Y8S7 in #139, neutral Y vacancy defect (v_Y) (site 3 of 3), 30-atom cell, S-rich
functional: r2SCAN+SOC
remark: doubtful: it includes the strain energy of another functional's geometry
E_form: -2.62 eV

Heusler FeCo2Ge in #225, Ti at the Co position (Ti_Co), 1 in 16
functional: r2SCAN+rVV10
remark: doubtful
mean density of states in a window of roughly ±0.4 eV centred on EF: 0.275 states/eV per atom
spin polarisation near the Fermi level: 28.40 %
net spin magnetization integrated over the cell: 43 μB
highest spin magnetic moment among all atomic sites: 3.143 μB

Y6PtIn2 in #189, neutral In vacancy defect (v_In), 27-atom cell
functional: DFT-LDA
mean density of states in a window of roughly ±0.4 eV centred on EF: 1.432 states/eV per atom

ordered ScTe0.5Se0.5 in #187
functional: DFT (PBEsol)
mean density of states in a window of roughly ±0.4 eV centred on EF: 0.733 states/eV per atom

Sr3Pd3GaSn2 in #38
functional: r2SCAN meta-GGA
remark: doubtful
mean density of states in a window of roughly ±0.4 eV centred on EF: 0.419 states/eV per atom
mixing enthalpy with respect to P-62m SrPdGa and P-62m SrPdSn: 3.322 meV/atom

TiNi2Cu in P4/mmm, (110) surface, 6.4 Å film
functional: r2SCAN meta-GGA
surface energy γ: 1.88 J m-2

ordered In0.6Ga0.4Te in #12, neutral Te-on-In antisite (Te_In) (site 2 of 2), 30-atom cell, from the pure elements
functional: r2SCAN meta-GGA
E_form: 1.19 eV

IrPt3 in #129, (100)-oriented surface, 8.2 Å film
functional: HSEsol
electron work function: 5.45 eV

MAX-phase Ti2GaN
functional: v2-sregTM
mean density of states in a window of roughly ±0.4 eV centred on EF: 0.430 states/eV per atom

Pt4SSe5Te2 in #6, neutral Te vacancy defect (v_Te) (site 2 of 2), 24-atom cell, from the pure elements
functional: r2SCAN+D3(BJ)
E_form: 2.11 eV

CoPt3Ni2 in #65, (010)-oriented surface, 17.0 Å film
functional: GAM
remark: doubtful: it includes the strain energy of another functional's geometry
surface energy γ: 1.96 J m-2

CsZnInCl6 in #149, neutral Cl vacancy defect (v_Cl), 27-atom cell
functional: DFT (PBEsol)
theoretical largest energy gap near the Fermi level: 1.922 eV
theoretical E_LUMO − E_HOMO: 0.395 eV

β-Y2Si2O7 in C2/m, Ti substituting for Si, 1 in 6
functional: vdW-DF-C09
remark: doubtful: it includes the strain energy of another functional's geometry
substitution energy E_sub: -0.71 eV

LaNb2Al4 in #139
functional: HSE06 hybrid DFT
mean density of states in a window of roughly ±0.2 eV centred on EF: 0.621 states/eV per atom

Ca3Ga2Ge2 in #71
functional: r2SCAN meta-GGA
mean density of states in a window of roughly ±0.4 eV centred on EF: 0.252 states/eV per atom

cubic perovskite BaMoO3 in #221, K at the Ba position (K_Ba), 1 in 8
functional: PBEsol+DMFT
largest persistent d-electron local moment in the paramagnet: 0.409 μB
maximum instantaneous local moment of a d shell: 1.756 μB